Computed values

Pu2N2Se (space group #164) by r2SCAN => ⟨V_Bader⟩(Pu) 17.7 Å³, ⟨V_Bader⟩(N) 13.2 Å³, ⟨V_Bader⟩(Se) 27.1 Å³
copper neptunium bromide (CuNpBr6) (space group #5) by r²SCAN+U+rVV10 => ⟨V_Bader⟩(Cu) 13.5 Å³, ⟨V_Bader⟩(Np) 19.3 Å³, ⟨V_Bader⟩(Br) 36.9 Å³